First-principles data

Ge at an interstitial site (Ge_i) in HfZrO4 (HZO) (Pc) (atomically ordered alloy, minimum-energy site along the migration pathway) was studied in GGA-PBEsol (remark: a rival form or path lies close; not checked against measurements), where its lowest of the three principal elastic dipole components, charge +4, Fermi level pinned to the VBM (positive = lattice dilation) equals 14.6 eV, its intermediate principal double-force moment of the defect (elastic dipole, positive = expansive), charge +4, Fermi level at the top of the valence band equals 21.3 eV and its largest principal elastic dipole component, q = +4, Fermi level referenced to and set at the VBM (positive sign for lattice dilation) equals 43.5 eV. Within RPBE on r²SCAN geometries, gold on the platinum sublattice at the γ_us configuration for (111) slip by 1/6[11-2] in Pt (platinum) (Fm-3m) (remark: not checked against measurements) is found to have a ΔE_seg (site adjacent to the fault plane, nearest position, negative = segregation favored) of -0.068 eV. Within optB88-vdW//rev-vdW-DF2, adsorbed cyclo[CCCHCHCH] on the Al-terminated Al3Ta(110) surface (remark: the same calculation in rev-vdW-DF2 missed its lab check) is found to have a ΔE_form (ref. CH4(g) and H2(g)) of 6.20 eV. Within ωB97M-V/SMD//B3LYP-D4, the third transition state in the aqueous cleavage of the Hf-O bond of Hf(OH)3-OSi(OH)3 (a cluster model of a silicate of Hf) by HF with H3O⁺ (3 further explicit waters, etchant at 1 mol/L, its parts already together, a path on which the metal first binds the new group; at this point: Hf-O breaks) is found to have a Hf–O(leaving group) Wiberg bond index of 0.12, a central Hf atomic charge (IAO) of 1.83 e and an IAO partial charge of the leaving oxygen atom of -0.89 e. gaseous AlBrI (name: bromoiodoaluminium) was studied in binary-encounter-Bethe (BEB) theory on Hartree-Fock orbitals with an ωB97M-V threshold (remark: not checked against measurements), where its total electron-impact ionization cross section at 70 eV equals 12.1 Å², its total electron-impact ionization cross section at 100 eV equals 11.1 Å², its total electron-impact ionization cross section at 200 eV equals 7.97 Å², its total electron-impact ionization cross section at 500 eV equals 4.34 Å² and its total electron-impact ionization cross section at 1000 eV equals 2.55 Å². An O atom (bonded to C and Si; one of 2 alike) of intact adsorbed Si(OEt)4 on hydroxylated m-HfO2(-111) with terminal and bridging OH coverages of 2.3 and 2.3 nm⁻² (at a coverage of 0.76/nm²) was studied in r²SCAN+rVV10, where its O-C bond distance equals 1.41 angstrom, its O-Si bond distance equals 1.70 angstrom and its vertical position with respect to the top non-H surface atom prior to adsorption equals 2.2 angstrom. Within HSE06 on r²SCAN geometries, an In atom (neighbours O at 2.07, 2.09, 2.09, 2.17 and 2.42 Å; nearest metal Zn at 2.88 Å; 4.97 Å from the defect) at an O vacancy (charge +1; the missing O was bonded to 1 In and 3 Zn; nearest metals In at 1.8 Å, Zn at 1.9 Å, Zn at 2.2 Å, Zn at 2.6 Å and Zn at 3.3 Å) in amorphous In-Zn oxide (In:Zn = 1:1) (remark: not checked against measurements; a learned potential made the glass; it may ionize in a larger cell; this method's Ga and In couplings were 30 to 70% too small in two measured radicals; the isotropic part lacks core polarization; this form is never the stable one in HSE06) is found to have an isotropic hyperfine interaction with the indium-115 nucleus of 74.9 MHz, a smallest-magnitude eigenvalue of the In-115 hyperfine matrix of 72.7 MHz, a principal hyperfine parameter A_ii of ¹¹⁵In (second largest in magnitude) of 72.9 MHz and a principal value of A(¹¹⁵In) with the largest magnitude of 79.0 MHz. a two-atom system of uncharged Ca and V in free space (minimum-energy electronic state among those found) was studied in scalar-relativistic r²SCAN, where its energy of the next electron configuration found above the lowest at 2 Å separation equals 0.53 eV, its energy of the next electron configuration found above the lowest at 2.2 Å separation equals 0.42 eV and its energy of the next electron configuration found above the lowest at 2.4 Å separation equals 0.37 eV. Within LAK ΔSCF on r²SCAN geometries, an added O atom (bonded to 4 Ti at 1.90 to 1.91 Å; 3.2 Å into the electrode from the electrode's outer plane) at interstitial O (3.2 Å into the electrode from the electrode's outer plane) in a stack of TiN(001)/a-Al2O3/TiN(001) stack with 5.2 extra O atoms per nm² (remark: atoms' shifts narrowly missed their lab check; one small model of the interface; the stack has a lower, rebuilt form) is found to have an O 1s core-electron binding energy (CEBE) from the Fermi level, with one-line calibration to experiment of 530.27 eV. Within GGA-PBEsol, Cu (fcc) sigma-9 (221)[1-10] symmetric tilt boundary containing Ru (solute coverage of one atom per 0.77 nm²) (remark: only its sign in r2SCAN was checked against measurements) is found to have a change in Griffith work of interfacial separation per solute atom (Rice-Wang, negative if embrittling), solute at the energetically preferred site on either fracture surface of 0.06 eV. Within ωB97M-V//ωB97X-D3(BJ), the gas-phase dissociation ZnEt2(py)⁺ → ZnEt2⁺ + pyridine (py: pyridine) (remark: not checked against measurements) is found to have a reaction energy for dissociation at 0 K of 1.71 eV. Within r²SCAN on r²SCAN+rVV10 geometries, a surface N atom (bonded to 3 Ga, and to Si of the adsorbate; 0.2 Å above the adsorbate-free surface's top heavy atom) beside reacted SiMe3Cl (split into C2H6ClSi (on Ga and N) and CH3 (on Ga)) on bare GaN(10-10) (coverage 1.01 per nm²) (remark: other products may be lower) is found to have a ground-state QTAIM charge of N of -1.89 e and a Q_Bader of N (final state, incl. core-hole charge) of -1.51 e.